[PBE+SOC] Ti₂SiGe (space group Pmmm, No. 47) (remark: doubtful): density of states at the Fermi level = 0.518 states/eV per atom
[DFT (PBE)] ZrTiSi₄ (space group Amm2, No. 38), uniaxial strain ε = +1% along [010]: density of states at the Fermi level = 0.212 states/eV per atom, energy relative to the unstrained cell = 0.903 meV/atom, uniaxial stress, positive in tension = 1.959 GPa
[DFT (PBEsol)] InGaNAs (space group P3m1, No. 156), uniaxial strain ε = +3.6% along [1-100]: density of states at the Fermi level = 0.356 states/eV per atom, energy relative to the unstrained cell = 3.271 meV/atom, uniaxial stress, positive in tension = 1.112 GPa
[PBE+D3(BJ)] SnPtTe4 (space group C2/m): density of states at the Fermi level = 0.423 states/eV per atom
[DFT (PBEsol)] Mg₂SbI (space group P-6m2, No. 187), under an applied pressure of 0.5 GPa: density of states at the Fermi level = 0.124 states/eV per atom
[DFT (PBEsol)] C15 HfNi₂ (space group Fd-3m, No. 227): density of states at the Fermi level = 0.633 states/eV per atom
[DFT (PBE)] HfZr₃N₄ (space group P4/mmm, No. 123), under biaxial strain of +2.4% in the (001) plane: density of states at the Fermi level = 0.327 states/eV per atom, mean in-plane stress, positive in tension = 11.91 GPa
[DFT (PBEsol)] TiNbO4 (space group Cmmm): density of states at the Fermi level = 0.622 states/eV per atom